Computed values

* Mn4Hg3Pd in Im-3m: WC highest spin magnetic moment among all atomic sites 3.819 μ_B
* ordered NiS0.5Se0.5 in P-6m2, pressurized to 4.5 GPa: PBE cell volume per atom 14.1 Å3/atom
* ordered PbGe0.5Sn0.5 in R3m: PET-MAD-S 1.6 (machine-learned potential) bulk modulus B 41 GPa
* ordered Sn0.125Si0.875 in P3m1, lattice fixed to that of GeSi7: r²SCAN+rVV10 density of states N(E) averaged over approximately E_F ± 0.2 eV 0.082 states/eV per atom
* ordered Ga0.5Al0.5P in P-4m2, +3% uniaxial deformation along [100]: PBEsol strain energy 6.809 meV per atom, σ (uniaxial, tension positive) 3.634 GPa
* ZnBi2SnO6 in R3: MACE-MPA-0 (machine-learned potential) bulk modulus B 80 GPa
* ordered PbZr0.5Ti0.5O3 in P4/mmm: SevenNet-0 (machine-learned potential) (remark: without LO-TO splitting) top zone-centre optical mode 713 cm^-1
* Hf2ZrNbO8 in P-4m2: SevenNet-l3i5 (machine-learned potential) (remark: without LO-TO splitting) top zone-centre optical mode 645 cm^-1
* ZnSe in F-43m, on the lattice of ZnS: HSE06@PBE theoretical E_g (direct) 3.153 eV; vs measured: unstrained ZnSe (wurtzite, P63mc): band gap = 2.8 eV (300 K, direct)
* Y4AlGaN6 in Cm: LAK theoretical E_g (direct) 2.671 eV
* Sr3Zr2SnO9 in P4/mmm: r2SCAN theoretical E_g 3.68 eV
* MnFeCo6 in P4/mmm: BLYP density of states N(E) averaged over approximately E_F ± 0.2 eV 1.479 states/eV per atom, spin polarization near E_F -20.35 %, highest spin magnetic moment among all atomic sites 2.591 μ_B